Simulation summary

the gas-phase ligand exchange GaHF2 + SiH4 → GaH2F + SiH3F by PW6B95-D3(BJ)//ωB97X-D3(BJ) (remark: not checked against measurements) -> enthalpy barrier at 298 K with respect to the free reactants on the singlet potential energy surface 16.8 kJ mol⁻¹
gas-phase reaction RuOF4 + (CH3)2NNH2 → RuO(CH3N(CH3)NH)F3 + HF by r2SCAN-D4//ωB97X-D3(BJ) (remark: the same calculation in ωB97M-V missed its lab check on activation energies) -> enthalpy barrier at 298 K with respect to the free reactants on the singlet potential energy surface -108.5 kJ mol⁻¹
homogeneous gas-phase silylation step Co(CH2CHCH2)(CO)3 + Si2Cl6 → Co(SiCl3)(CO)3 + SiCl3CH2CHCH2 by r2SCAN-D4//ωB97X-D3(BJ) (remark: not checked against measurements; part of the path wasn't followed, so the barrier may be higher) -> enthalpy barrier at 298 K with respect to the free reactants on the singlet potential energy surface 202.6 kJ mol⁻¹
the gas-phase protolysis TaCl5 + CH3C(O)OH → Ta(CH3C(O)O)Cl4 + HCl by ωB97M-V//ωB97X-D3(BJ) (remark: this method missed its lab check on activation energies; part of the path wasn't followed, so the barrier may be higher) -> enthalpy barrier at 298 K with respect to the free reactants on the singlet potential energy surface -12.6 kJ mol⁻¹
gas-phase protolysis TaH2Cp2I + HI → TaHCp2I2 + H2 by PW6B95-D3(BJ)//ωB97X-D3(BJ) (remark: the same calculation in ωB97M-V missed its lab check on activation energies) -> enthalpy barrier at 298 K with respect to the free reactants on the singlet potential energy surface 17.7 kJ mol⁻¹